Calculated properties

## amorphous Al₂O₃ with a surface OH density of 7.2 nm⁻², Al atom (bonded to 3 C, and to O of the surface) of intact adsorbed AlMe3, coverage 0.90 per nm²
r2SCAN on r2SCAN+rVV10 geometries results
remark: one small patch, and a learned potential made the glass; the surface is metastable, as it has a lower form; at best metastable, as a reacted form is lower; a bond of the surface opens
Bader effective charge of aluminum in the ground state: 2.33 e
Bader charge on Al in the core-hole state, including the charge of the hole: 2.44 e
extra electrons in the adsorbate's Bader volumes with the core hole relative to the ground state (overestimate of charge transfer): 0.15

## α-Ga₂O₃, Al replacing Ga
DFT (r2SCAN) results
distance between Al and its nearest neighbor O in the +1 charge state: 1.85 Å
displacement of Al from the lattice site in charge state +1: 0.17 Å

## H adatom on free-standing penta-PdSe₂ monolayer
r2SCAN+rVV10 results
remark: such values missed their lab check
donor level (+1/0) above E_v: 0.28 eV
donor ionization energy (+1/0): 1.33 eV
vacuum-aligned ε(+1/0): -5.34 eV
acceptor ionization energy (0/-1): 1.04 eV
acceptor level (0/-1) below E_c: 0.57 eV
vacuum-aligned ε(0/-1): -4.57 eV

## one adsorbed Co atom on the bare (100) surface of TiN
r2SCAN+rVV10 results
remark: functionals disagree on its spin
nearest-neighbour distance to N at the saddle point for the most facile hop: 2.26 Å
vertical distance above the clean surface's outermost atom at the saddle of the minimum-barrier hop: 1.69 Å
QTAIM (Bader) charge at the saddle point of the lowest-barrier hop: -0.12 e
unsigned Hirshfeld spin moment of the adatom in the transition state for the easiest hop: 2.17 μ_B